First-principles data

formula & symmetry & case & functional & remark & result \\
\hline
Ti & P63/mmc & free-standing 3.94 nm thick (0001) film, 17 atomic layers, 300 K, current along [11-20] & RPBE on rescaled r²SCAN geometries & not checked against measurements; functionals differ widely on its moments & ballistic conductance per width (Fermi level shifted by -0.2 eV) 28.9 G₀/nm; ballistic conductance per width (Fermi level shifted by -0.1 eV) 28.3 G₀/nm; ballistic conductance per width (Fermi level shifted by +0.1 eV) 38.9 G₀/nm; ballistic conductance per width (Fermi level shifted by +0.2 eV) 52.2 G₀/nm \\
TaAs & #109 & isolated 0.59 nm thick (001) slab, 4 atomic layers, unlike faces with the top one Ta-terminated, with 8.4 N atoms/nm² adsorbed in an ordered layer on the top face, 300 K, current along the less conductive in-plane <100> axis & DFT (r2SCAN) & not checked against measurements & ballistic conductance per width (Fermi level shifted by -0.2 eV) 4.52 G₀/nm; ballistic conductance per width (Fermi level shifted by -0.1 eV) 5.31 G₀/nm; ballistic conductance per width (Fermi level shifted by +0.1 eV) 3.71 G₀/nm; ballistic conductance per width (Fermi level shifted by +0.2 eV) 2.86 G₀/nm \\
CoSi & #198 & isolated 0.76 nm thick (111) slab, 12 atomic layers, unlike faces with the top one Co-terminated and cut 0.71 Å above the next Si layer, with 3 H atoms/nm² adsorbed in an ordered layer on the top face, 300 K, current along [1-21] & RPBE on rescaled r²SCAN geometries & not checked against measurements; functionals differ widely on its moments & ballistic conductance per width 2.38 G₀/nm; ballistic conductance per cross-sectional area 0.239 ×10¹⁵ S/m²; ratio to the bulk's ballistic conductance per area 3.13; ratio to the bulk's conductivity (at the same constant relaxation time) 2.77; share of the ballistic conductance in the majority spin channel 54 %; ratio to the clean film's ballistic conductance (along the same crystal direction) 0.897 \\
Cu & #225 & isolated 1.07 nm thick (100) slab, 6 atomic layers, with 7.8 Cl atoms/nm² adsorbed in an ordered layer on the top face, 300 K, current along [001] & RPBE on rescaled r²SCAN geometries & not checked against measurements & ballistic conductance per width 9.02 G₀/nm; ballistic conductance per cross-sectional area 0.634 ×10¹⁵ S/m²; ratio to the bulk's ballistic conductance per area 0.603; ratio to the bulk's conductivity (at the same constant relaxation time) 0.478; ratio to the clean film's ballistic conductance (along the same crystal direction) 0.638 \\